{"formula": "CF adsorption complex on clean Ir(111)", "case": "molecular adsorption, coverage 0.98 nm⁻²", "xc": "rev-vdW-DF2", "shortest C(adsorbate)-Ir(surface) bond length [angstrom]": 2.02}